{"compound": "rhombohedral IrRuLa6", "space_group": "R-3", "system": "Mössbauer hyperfine parameters of 193Ir", "method": "DFT (r2SCAN)", "Ir Mössbauer shift δ (w.r.t. Ir metal) [mm/s]": 3.86}
{"compound": "monoclinic In2IrLa4", "space_group": "C2/m", "system": "Mössbauer hyperfine parameters of 193Ir", "method": "DFT (r2SCAN)", "Ir Mössbauer shift δ (w.r.t. Ir metal) [mm/s]": 3.32}
{"compound": "cubic ZnIrNbMg", "space_group": "F-43m", "system": "Mössbauer hyperfine parameters of 193Ir", "method": "DFT (r2SCAN)", "Ir Mössbauer shift δ (w.r.t. Ir metal) [mm/s]": 1.46, "quadrupole splitting (QS) at the Ir site [mm/s]": 0.00}
{"compound": "Mg2Ir2Sn", "space_group": "Immm", "system": "193Ir Mössbauer spectrum", "method": "DFT (r2SCAN)", "Ir Mössbauer shift δ (w.r.t. Ir metal) [mm/s]": 0.72}
{"compound": "rhombohedral Ir3BaSi7", "space_group": "R-3c", "system": "Mössbauer hyperfine parameters of 193Ir", "method": "DFT (r2SCAN)", "Ir Mössbauer shift δ (w.r.t. Ir metal) [mm/s]": 0.23}
{"compound": "rhombohedral IrSr3NaO6", "space_group": "R-3c", "system": "Mössbauer hyperfine parameters of 193Ir", "method": "DFT (r2SCAN)", "Ir Mössbauer shift δ (w.r.t. Ir metal) [mm/s]": 0.05}
{"compound": "BaIr2Sn2", "space_group": "I4/mmm", "system": "193Ir Mössbauer spectrum", "method": "DFT (r2SCAN)", "Ir Mössbauer shift δ (w.r.t. Ir metal) [mm/s]": -1.00}
{"compound": "trigonal IrRuCaP2", "space_group": "P3221", "system": "Mössbauer hyperfine parameters of 193Ir", "method": "DFT (r2SCAN)", "Ir Mössbauer shift δ (w.r.t. Ir metal) [mm/s]": 0.38}
{"compound": "monoclinic IrBa3Cl2", "space_group": "C2/m", "system": "Mössbauer hyperfine parameters of 193Ir", "method": "r2SCAN+rVV10", "Ir Mössbauer shift δ (w.r.t. Ir metal) [mm/s]": 3.14}
{"compound": "SrCaIrGa", "space_group": "R3m", "system": "193Ir Mössbauer spectrum", "method": "r2SCAN+rVV10", "Ir Mössbauer shift δ (w.r.t. Ir metal) [mm/s]": 1.32}
{"compound": "cubic Al2Ir6B", "space_group": "Fm-3m", "system": "Mössbauer hyperfine parameters of 193Ir", "method": "DFT (r2SCAN)", "Ir Mössbauer shift δ (w.r.t. Ir metal) [mm/s]": -0.29}
{"compound": "monoclinic PtIrLa4", "space_group": "C2/c", "system": "Mössbauer hyperfine parameters of 193Ir", "method": "DFT (r2SCAN)", "Ir Mössbauer shift δ (w.r.t. Ir metal) [mm/s]": 3.37}
{"compound": "monoclinic Ga5Ir2Sr5", "space_group": "C2/m", "system": "Mössbauer hyperfine parameters of 193Ir", "method": "DFT (r2SCAN)", "Ir Mössbauer shift δ (w.r.t. Ir metal) [mm/s]": 1.26}
{"compound": "hexagonal IrLaAs", "space_group": "P63/mmc", "system": "Mössbauer hyperfine parameters of 193Ir", "method": "DFT (r2SCAN)", "Ir Mössbauer shift δ (w.r.t. Ir metal) [mm/s]": 0.24}
{"compound": "Fe3Ir2Pd", "space_group": "P4/mmm", "system": "193Ir Mössbauer spectrum", "method": "DFT (r2SCAN)", "Ir Mössbauer shift δ (w.r.t. Ir metal) [mm/s]": 0.59}
{"compound": "monoclinic IrPtBi2O8", "space_group": "P2/m", "system": "Mössbauer hyperfine parameters of 193Ir", "method": "DFT (r2SCAN)", "Ir Mössbauer shift δ (w.r.t. Ir metal) [mm/s]": 0.00}
{"compound": "trigonal IrRh2Y3", "space_group": "P-3m1", "system": "Mössbauer hyperfine parameters of 193Ir", "method": "DFT (r2SCAN)", "Ir Mössbauer shift δ (w.r.t. Ir metal) [mm/s]": 1.77}
{"compound": "Ca2IrSi2", "space_group": "C2/m", "system": "193Ir Mössbauer spectrum", "method": "DFT (r2SCAN)", "Ir Mössbauer shift δ (w.r.t. Ir metal) [mm/s]": 0.31}
{"compound": "orthorhombic PtIrNi14", "space_group": "Amm2", "system": "Mössbauer hyperfine parameters of 193Ir", "method": "DFT (r2SCAN)", "Ir Mössbauer shift δ (w.r.t. Ir metal) [mm/s]": 0.99}
{"compound": "Ni3IrSi2", "space_group": "Pmc21", "system": "193Ir Mössbauer spectrum", "method": "DFT (r2SCAN)", "Ir Mössbauer shift δ (w.r.t. Ir metal) [mm/s]": -0.94}
{"compound": "monoclinic GaIr2La2", "space_group": "C2/c", "system": "Mössbauer hyperfine parameters of 193Ir", "method": "DFT (r2SCAN)", "Ir Mössbauer shift δ (w.r.t. Ir metal) [mm/s]": 1.46}
{"compound": "tetragonal AlIrSc2", "space_group": "P4/mmm", "system": "Mössbauer hyperfine parameters of 193Ir", "method": "DFT (r2SCAN)", "Ir Mössbauer shift δ (w.r.t. Ir metal) [mm/s]": 1.39}
{"compound": "trigonal ZnCuIr", "space_group": "P3m1", "system": "Mössbauer hyperfine parameters of 193Ir", "method": "DFT (r2SCAN)", "Ir Mössbauer shift δ (w.r.t. Ir metal) [mm/s]": 0.05}
{"compound": "cubic IrNbMg2", "space_group": "F-43m", "system": "Mössbauer hyperfine parameters of 193Ir", "method": "DFT (r2SCAN)", "Ir Mössbauer shift δ (w.r.t. Ir metal) [mm/s]": 1.27, "quadrupole splitting (QS) at the Ir site [mm/s]": 0.00}
{"compound": "cubic GaIrFeZr", "space_group": "F-43m", "system": "Mössbauer hyperfine parameters of 193Ir", "method": "DFT (r2SCAN)", "Ir Mössbauer shift δ (w.r.t. Ir metal) [mm/s]": 0.61}
{"compound": "YIrGa3", "space_group": "P21/m", "system": "193Ir Mössbauer spectrum", "method": "DFT (r2SCAN)", "Ir Mössbauer shift δ (w.r.t. Ir metal) [mm/s]": 0.41}
{"compound": "rhombohedral ZnPdIr2Sc4", "space_group": "R-3m", "system": "Mössbauer hyperfine parameters of 193Ir", "method": "DFT (r2SCAN)", "Ir Mössbauer shift δ (w.r.t. Ir metal) [mm/s]": 1.93}
{"compound": "rhombohedral In12Ir6Sr", "space_group": "R-3m", "system": "Mössbauer hyperfine parameters of 193Ir", "method": "DFT (r2SCAN)", "Ir Mössbauer shift δ (w.r.t. Ir metal) [mm/s]": -0.53}
{"compound": "tetragonal Pt9IrMg2", "space_group": "P4/mmm", "system": "Mössbauer hyperfine parameters of 193Ir", "method": "DFT (r2SCAN)", "Ir Mössbauer shift δ (w.r.t. Ir metal) [mm/s]": -0.81}
{"compound": "monoclinic IrMgCa2O6", "space_group": "C2/m", "system": "Mössbauer hyperfine parameters of 193Ir", "method": "DFT (r2SCAN)", "Ir Mössbauer shift δ (w.r.t. Ir metal) [mm/s]": 0.98}
{"compound": "monoclinic IrSnTe", "space_group": "P21/c", "system": "Mössbauer hyperfine parameters of 193Ir", "method": "DFT (r2SCAN)", "Ir Mössbauer shift δ (w.r.t. Ir metal) [mm/s]": -0.87}
{"compound": "tetragonal IrRuSc4", "space_group": "P4/mmm", "system": "Mössbauer hyperfine parameters of 193Ir", "method": "DFT (r2SCAN)", "Ir Mössbauer shift δ (w.r.t. Ir metal) [mm/s]": 1.80}